DFT (r2SCAN) run on hexagonal Zr10Ga3Bi3 [P-62m], neutral Bi-on-Zr antisite (next to 3 Bi, 2 Ga and 10 Zr), simulation box of 32 atoms finished: mean outward displacement of first-shell atoms from the defect site = 0.037 Å, largest displacement of a host atom = 0.193 Å
DFT (r2SCAN) run on hexagonal Sr6PtBi2 [P-62m], neutral Pt-on-Bi antisite, simulation box of 27 atoms finished: mean outward displacement of first-shell atoms from the defect site = -0.142 Å, largest displacement of a host atom = 0.225 Å